## Si dangling bond (backed by three C) with N in place of the Si near the interface of nitrided SiO2 on the polar faces of 4H-SiC, 0.7 Å into the 4H-SiC from interface 1, the Si face, (0001), of 4H-SiC against nitrided SiO2
r2SCAN results
remark: one site in one model; shallow levels aren't counted
stable charge with the Fermi level at the VBM of 4H-SiC: 1 e
stable charge with the Fermi level at the CBM of 4H-SiC: -1 e